Computed values

formula & system & theory & remark & excess specific resistance relative to the clean boundary [fΩ m²] & ASR (area-specific resistance) [fΩ m²] & R̄ [%] & conductance per area from the Landauer formula [×10¹⁵ S/m²] \\
\hline
O-doped (10$\bar{1}$3)[1$\bar{2}$10] symmetric tilt grain boundary in hcp Ru & interstitially segregated, 4.5 solute atoms per square nanometre & PBEsol + Landauer transport & the same calculation in r2SCAN missed its lab check on pure metals' clean boundaries; may not be converged & 0.266 & 0.586 & 50.6 & 0.8639 \\
N at the Σ5 (310)[001] symmetric tilt grain boundary in fcc Rh & interstitially segregated, 4.38 solute atoms per square nanometre & LAK + Landauer transport & the same calculation in r2SCAN missed its lab check on pure metals' clean boundaries; may not be converged & 0.106 & 0.608 & 59.1 & 0.9727 \\
Ru at the Σ = 9 (114)[1$\bar{1}$0] symmetric tilt grain boundary in bcc Mo & Mo-site substitution, solute areal density 4.75 nm⁻² & PBEsol + Landauer transport & the same calculation in r2SCAN missed its lab check on pure metals' clean boundaries; may not be converged & -0.024 & 0.816 & 50.8 & 0.6231 \\
Al substituting for Ru at the Σ3 (112)[1-10] symmetric tilt grain boundary in CsCl-type RuAl & 2.29 solute atoms per nm² & LAK + Landauer transport & the same calculation in r2SCAN missed its lab check on pure metals' clean boundaries; the solute changed the boundary's structure; may not be converged & 0.508 & 1.20 & 62.2 & 0.5161 \\
Ti substituting for Al at the Σ3 (111)[1-10] symmetric tilt grain boundary in CsCl-type NiAl & 1.76 solute atoms per nm² & LAK + Landauer transport & the same calculation in r2SCAN missed its lab check on pure metals' clean boundaries; may not be converged & 0.111 & 0.829 & 47.2 & 0.5696 \\
S at the Σ5 (210)[001] symmetric tilt grain boundary in fcc Cu & Cu-site substitution, solute areal density 1.17 nm⁻² & r2SCAN + Landauer transport & this method missed its lab check on pure metals' clean boundaries & 0.179 & 0.321 & 27.1 & 0.8439 \\